## cubic AsGa (No. 216), under a constant hydrostatic pressure of 8 GPa, in shear on (111) along [11-2], other stresses relaxed, stress and strain counted from the hydrostatic state
r2SCAN results
distance between the Ga-As neighbours that the load stretches most (at 0% shear strain): 2.383 Å
distance between the Ga-As neighbours that the load stretches most (at 1.4% shear strain): 2.384 Å
distance between the Ga-As neighbours that the load stretches most (at 3.5% shear strain): 2.387 Å
distance between the Ga-As neighbours that the load stretches most (at 7% shear strain): 2.393 Å
distance between the Ga-As neighbours that the load stretches most (at 10.5% shear strain): 2.398 Å
distance between the Ga-As neighbours that the load stretches most (at 14% shear strain): 2.404 Å